First-principles data

hydroxylated monoclinic HfO$_{2}$ ($\bar{1}$11) facet with 2.3 terminal OH and 2.3 μ-OH groups per nm², surface O atom (bonded to 2 Hf, and to Sn of the adsorbate; 0.6 Å below the adsorbate-free surface's top heavy atom) beside the adsorbed product of the step O-H* + O-Sn(NMe2)3* → (O)2Sn(NMe2)2* + HNMe2 (earlier: Sn(NMe2)4 binds at O-H and loses NMe2 as HNMe2), coverage 0.76 per nm² / HSE06 ΔSCF on r²SCAN+rVV10 geometries (remark: its lab check passed, but had no case like this; the product may have lower forms) / binding energy E$_{b}$ of the oxygen 1s level with respect to the vacuum level of the surface without adsorbates (calibrated to one measured line): 535.60 eV / oxygen 1s core-electron binding energy shift (ΔCEBE) from the same level in the substrate: 0.40 eV